DFT results

InTe-II, gadolinium substituting for indium, sublattice concentration 1/16 by GGA-PBEsol => D(E) averaged from about 0.4 eV below to about 0.4 eV above E$_{F}$ 0.550 states/eV per atom, spin polarization near the Fermi level -20.21 %, total spin moment per cell 7.072 Bohr magnetons, largest on-site spin moment 6.928 Bohr magnetons
EuMgAl$_{3}$ [F222, No. 22] by GGA-PBEsol => D(E) averaged from about 0.4 eV below to about 0.4 eV above E$_{F}$ 1.424 states/eV per atom, spin polarization near the Fermi level 79.53 %, G$_{H}$ 38.96 GPa, isotropic Young's modulus in the Voigt–Reuss–Hill (VRH) scheme 94.71 GPa, largest on-site spin moment 6.818 Bohr magnetons, polycrystalline Poisson's ratio ν (Hill average) 0.215
IrSn [P$\bar{3}$m1, No. 164], lithium substituting for iridium, sublattice concentration 1/18 by r²SCAN => D(E) averaged from about 0.4 eV below to about 0.4 eV above E$_{F}$ 0.394 states/eV per atom
In$_{5}$AlAs$_{2}$Sb$_{4}$ [P1, No. 1], neutral arsenic on the antimony site (site 4 of 4), 36-atom supercell, referenced to the pure elements by GGA-PBEsol => energy of formation -0.27 eV
Ru$_{5}$Rh [C2/m, No. 12], neutral ruthenium monovacancy (site 3 of 5), 36-atom host supercell, Rh-rich regime by r²SCAN => energy of formation 2.45 eV
K$_{2}$CaBr$_{4}$ [C2/m, No. 12] by r2SCAN+D3(BJ)-ATM (remark: doubtful) => m$_{e}$* 0.82 m₀
CoPt2Cu2 [R-3m] by r²SCAN => formation energy from the elements -0.08 eV per atom
Co$_{7}$Ag$_{5}$Cu$_{2}$ [P3m1, No. 156], cadmium substituting for copper (site 2 of 2), x_Cd = 16.7% by GGA-PBEsol => lattice parameter along the a axis 2.645 Å, length of lattice vector c 30.29 Å, average distance from the impurity site to the 12 nearest atoms 2.694 Å, change in cell volume per atom 1.201 %